First-principles data

crystal, symmetry, system, theory, remark, defect formation enthalpy ΔHf [eV]
rhombohedral KBi₂SbO₆, "R3, No. 146", "neutral Bi monovacancy (site 1 of 2), 40-atom supercell, referenced to the pure elements", HSE, doubtful: it includes the strain energy of another functional's geometry, 4.8
orthorhombic La₅SnGe₂, "Fmmm, No. 69", "neutral Ge monovacancy, 32-atom supercell, referenced to the pure elements", GGA-PBEsol, doubtful: this method may have relaxed the cell to another structure than the given one, 2.8
rhombohedral Ga₇P₆As, "R3m, No. 160", "neutral interstitial Cu atom, 42-atom supercell, referenced to the pure elements", r²SCAN, -, 2.4
hexagonal CaGaSn, "P6₃/mmc, No. 194", "neutral Ca monovacancy (next to 6 Sn), 36-atom supercell, referenced to the pure elements", GGA-PBEsol, -, 2.3
orthorhombic Ga₂AlSb₃, "Pmm2, No. 25", "neutral Ga-on-Sb antisite defect (site 1 of 4), 24-atom supercell, referenced to the pure elements", r2SCAN+D3(BJ), doubtful: it includes the strain energy of another functional's geometry, 1.7
tetragonal Zr₂MnPt₉, "P4/mmm, No. 123", "neutral Pt monovacancy (site 3 of 4), 24-atom supercell, referenced to the pure elements", r2SCAN+rVV10, doubtful: it includes the strain energy of another functional's geometry, 2.4
trigonal In₅GaSe₆, "P3m1, No. 156", "neutral In monovacancy (site 2 of 5), 36-atom supercell, referenced to the pure elements", HSE06+D3(BJ), doubtful: it includes the strain energy of another functional's geometry, 3.1
trigonal Sc₃AgAl₃Ge₂, "P31m, No. 157", "neutral Al monovacancy, 27-atom supercell, referenced to the pure elements", SOGGA, -, 1.1
monoclinic CsSiTe₃, "Cc, No. 9", "neutral Cs monovacancy (17-fold site), 40-atom supercell, referenced to the pure elements", HSE, doubtful: it includes the strain energy of another functional's geometry, 3.3
tetragonal Ta₂Pd₉Au, "P4/mmm, No. 123", "neutral Ta monovacancy, 24-atom supercell, referenced to the pure elements", r²SCAN, doubtful, 3.1
tetragonal Ta₂WSi₂, "P4/mbm, No. 127", "neutral Ta-on-W antisite defect, 30-atom supercell, referenced to the pure elements", GGA-PBEsol, -, -0.6
cubic TiTaCr₄, "F4̄3m, No. 216", "neutral Ti-on-Cr antisite defect, 24-atom supercell, referenced to the pure elements", HSE, doubtful: it includes the strain energy of another functional's geometry, -0.8
Cu2MoTe4, I-4, "neutral Cu vacancy, 35-atom cell, from the pure elements", r2SCAN+rVV10, doubtful, 1.0
Co3Cu3S8, R-3m, "neutral S vacancy (next to 2 Co and 2 Cu), 28-atom cell, from the pure elements", DFT-LDA, doubtful: it includes the strain energy of another functional's geometry, 2.0
hexagonal Sc₆NiGa₂, "P6̄2m, No. 189", "neutral Sc monovacancy (13-fold site), 27-atom supercell, referenced to the pure elements", r²SCAN, doubtful, 2.5
CrPd14Ga, P4/mmm, "neutral Pd vacancy (site 3 of 5), 32-atom cell, from the pure elements", r²SCAN, -, 1.5
NbPt6Ga, P4/mmm, "neutral Pt vacancy (next to 4 Ga and 8 Pt), 32-atom cell, from the pure elements", PET-OMAD-S (machine-learned potential), -, 1.4
triclinic Pb₈S₄Se₃Te, "P1̄, No. 2", "neutral Se monovacancy (site 2 of 2), 32-atom supercell, referenced to the pure elements", MACE-MPA-0 (machine-learned potential), -, 1.9
triclinic ordered Ta₀.₂₅Nb₀.₇₅P, "P1, No. 1", "neutral P monovacancy (site 3 of 5), 32-atom supercell, referenced to the pure elements", GGA-PBEsol, -, 4.5
Nb3CN2, P-6m2, "neutral Nb vacancy (site 3 of 3), 48-atom cell, from the pure elements", PET-OMAD-S (machine-learned potential), -, 4.8
trigonal In₈Te₃Se₄S, "P3m1, No. 156", "neutral In monovacancy (site 4 of 8), 48-atom supercell, referenced to the pure elements", r2SCAN+D3(BJ), -, 3.2
Ge7SSe5Te, Cm, "neutral Ge interstitial, 42-atom cell, from the pure elements", MACE-MPA-0 (machine-learned potential), -, 0.9
tetragonal Cs₂Lu₂Bi₂S, "I4/mmm, No. 139", "neutral Bi monovacancy, 35-atom supercell, referenced to the pure elements", rMS-RPBEl, doubtful: it includes the strain energy of another functional's geometry, 2.1
orthorhombic Rh₅GaS₈, "F222, No. 22", "neutral interstitial H atom, 28-atom supercell, referenced to the pure elements", SevenNet-0 (machine-learned potential), doubtful, 0.3
tetragonal ScFe₄Al₈, "I4/mmm, No. 139", "neutral Sc-on-Fe antisite defect, 26-atom supercell, referenced to the pure elements", r2SCAN+rVV10, doubtful: it includes the strain energy of another functional's geometry, 1.9
cubic RhCuAl₂, "Fm3̄m, No. 225", "neutral Rh monovacancy, 32-atom supercell, referenced to the pure elements", DFT-LDA, doubtful: it includes the strain energy of another functional's geometry, 2.2
tetragonal HfZr₆In, "P4/mmm, No. 123", "neutral Zr monovacancy (next to 4 In and 8 Zr), 32-atom supercell, referenced to the pure elements", HSE, doubtful: it includes the strain energy of another functional's geometry, 1.8
tetragonal ordered CdS₀.₅Se₀.₅, "I4̄2d, No. 122", "neutral interstitial He atom, 40-atom supercell, referenced to the pure elements", r2SCAN+D4, -, 0.4
BaRh2Si9, P-1, "neutral Rh vacancy (site 2 of 2), 48-atom cell, from the pure elements", r2SCAN+SOC, doubtful: it includes the strain energy of another functional's geometry, 4.8
cubic Cs₂MoBr₆, "Fm3̄m, No. 225", "neutral interstitial He atom, 36-atom supercell, referenced to the pure elements", r2SCAN+D3(BJ)-ATM, doubtful: it includes the strain energy of another functional's geometry, 0.2
monoclinic Cd₂HgZn₃S₆, "Pm, No. 6", "neutral Hg-on-Cd antisite defect (site 2 of 2), 24-atom supercell, referenced to the pure elements", HSE, -, 1.1
tetragonal YGe₂TaO₈, "I4̄, No. 82", "neutral Ta-on-Ge antisite defect (site 1 of 2), 24-atom supercell, referenced to the pure elements", r²SCAN, doubtful: two programs disagree under PBEsol, -2.4